Task: estimate the r2SCAN result for the hydrogen interstitial next to selenium at the sulfur position (Hᵢ–Se(S)) in 2H-MoS₂ (2H, expt. lattice, q = +1, defect point group C_3v).
Answer: H-S bond distance at the defect site 1.364 Å and total spin moment m_spin 0 μ_B